At the HSE06 level, Cd2CuC10N4O8H14Cl4 in P-1, #2 (remark: doubtful: two programs disagree under PBEsol) shows a calculated band gap of 3.95 eV.

According to PBEsol, intermetallic Ti2Co4CuRh in P4/mmm, #123 has a calculated band gap of 0.00 eV.

According to PBEsol, Cu9Ni2Au in P4/mmm (on the lattice of Pd9Ni2Au) has a calculated band gap of 0.00 eV.

According to HSE06, SiO2 in P212121, #19 has a calculated band gap of 7.53 eV. Measurements on SiO2 (phase not stated) find a band gap of 9.0 eV (300 K).

According to PBEsol, NiPdAuZn3 in I4/mmm (-0.75% biaxial strain in the (110) plane) has a calculated band gap of 0.00 eV.

At the PBEsol level, the vanadium oxide VO in P63mc, #186 shows a calculated band gap of 0.00 eV.

At the mBEEF level, LiHg2InSe2S2 in P-4, #81 ((001) in-plane biaxial strain of +1%) shows a calculated band gap of 1.13 eV.

At the evGW0@r²SCAN level, MgIn2Se2Te2 in C2 (-3.6% biaxial strain in the (001) plane, other dimensions held) shows a calculated band gap of 2.20 eV.

According to r2SCAN, the sodium calcium hafnium telluride Na2CaHfTe4 in P2/m, #10 ((010) in-plane biaxial strain of -1%) has a calculated band gap of 0.61 eV.

According to SOGGA, intermetallic Ag2Cu4Al in Imm2, #44 has a calculated band gap of 0.00 eV.

According to GW (G₀W₀@HSE06), Al3B3N3SbP2 in P31m, #157 ((0001) in-plane biaxial strain of +0.75%) has a calculated band gap of 1.75 eV.

According to revTPSS, In2Al3AsBi4 in R3m has a calculated band gap of 0.00 eV.

At the HSE06@PBE level, HfGeSi2O8 in P3, #143 (biaxially strained by +1.6% in the (0001) plane, cell otherwise fixed) shows a calculated band gap of 6.38 eV.

At the r2SCAN level, Hf4Sb2AsP in P-3m1, #164 shows a calculated band gap of 0.00 eV.

According to r²SCAN+SOC, the calcium cadmium nitride Ca6Cd2N in Fm-3m, #225 ((111) in-plane biaxial strain of +1%) has a calculated band gap of 0.00 eV.

According to PBEsol, intermetallic Ru2Co2Ni in I4mm, #107 has a calculated band gap of 0.00 eV.

At the DD-RSH-CAM level, CSe2 in Pnma shows a calculated band gap of 4.44 eV.

At the PBEsol+D3(BJ) level, intermetallic Au7Ag2 in P-31m, #162 shows a calculated band gap of 0.00 eV.

According to rVV10, SnMoS2Se2 in C2/m, #12 has a calculated band gap of 0.00 eV.

According to PBEsol+DMFT, intermetallic Co2Ag3Al3 in P4/mmm, #123 (at 2.5 gigapascals) has a calculated band gap of 0.00 eV.

At the r²SCAN-L level, Sc2Pd2Pb in P4/mbm shows a calculated band gap of 0.00 eV.

According to TASK, inverse Heusler Mn2CoAl in F-43m (+1.8% shear strain between [110] and [001]) has a calculated band gap of 0.00 eV.

According to HSE06@PBE, tetragonal CsAuBr3 perovskite in I4/mmm, #139 has a calculated band gap of 1.05 eV. In the lab, CsAuBr3 (I4/mmm) shows a band gap of 1.6 eV.

According to HSE06, In2HfBr5I in I4mm, #107 has a calculated band gap of 3.16 eV.